SnGeS2Se2 (No. 8), 2D slab, 1 monolayer by PBE+D3(BJ) (remark: doubtful: the gap is so narrow that the bands may be inverted) => hole eff. mass (directional harmonic avg.) 0.320 m0
Mg6P3Br2Cl (R32) by GGA-PBEsol => hole eff. mass (directional harmonic avg.) 0.596 m0, Hill shear modulus 15.11 GPa, E_Hill 41.02 GPa, highest Gamma-point phonon wavenumber of the calculated cell 309.4 cm^-1, enthalpy of mixing ΔH_mix from the P-6m2 end members Mg2PCl and Mg2PBr -0.044 meV atom⁻¹, VRH Poisson's ratio 0.357
CdMgZn2Se2Te2 (No. 35) by GGA-PBE => hole eff. mass (directional harmonic avg.) 0.233 m0, Hill shear modulus 18.05 GPa, E_Hill 47.60 GPa, highest Gamma-point phonon wavenumber of the calculated cell 266.5 cm^-1, enthalpy of mixing ΔH_mix from the Cmm2 end members CdZn3Se2Te2 and CdMg3Se2Te2 5.105 meV atom⁻¹, VRH Poisson's ratio 0.319
MgHgS2 (No. 115) by DFT-LDA => hole eff. mass (directional harmonic avg.) 0.312 m0
Pd2Se2TeS (No. 4) by GGA-PBE (remark: doubtful: it relaxed to a cell whose proportions differ from the given one's by over 8%) => hole eff. mass (directional harmonic avg.) 0.985 m0
Sr2Br2ClI (No. 156) by r²SCAN => hole eff. mass (directional harmonic avg.) 2.672 m0
Li4NF (I41/a) by PBEsol+D3 (remark: doubtful) => hole eff. mass (directional harmonic avg.) 4.427 m0
Ba4Sn3PbS8 (No. 1) by r²SCAN => hole eff. mass (directional harmonic avg.) 0.588 m0, enthalpy of mixing ΔH_mix from the P21/c end members BaSnS2 and BaPbS2 2.408 meV atom⁻¹
α-molybdenum ditelluride, 2D slab, 2L by DFT-LDA => hole eff. mass (directional harmonic avg.) 2.869 m0
Cd6TeSSe4 (No. 8) by PBEsol+D3 => hole eff. mass (directional harmonic avg.) 0.165 m0
Lu4S5O (No. 5) by GGA-PBEsol => hole eff. mass (directional harmonic avg.) 0.937 m0, Hill shear modulus 30.69 GPa, E_Hill 82.25 GPa, highest Gamma-point phonon wavenumber of the calculated cell 409.6 cm^-1, enthalpy of mixing ΔH_mix from the R-3c end members Lu2S3 and Lu2O3 67.83 meV atom⁻¹, VRH Poisson's ratio 0.340
InAlO3 (No. 8) by GGA-PBEsol (remark: doubtful) => hole eff. mass (directional harmonic avg.) 3.745 m0